r2SCAN+rVV10 with HSE06 band edges predicts that Pm-3m LuPd(110) on P-3m1 SnSe2(0001) (remark: this method failed a lab check: a barrier's change between two metals on one substrate) has a barrier height ΦBn of 0.34 eV and a barrier height ΦBp of 0.93 eV.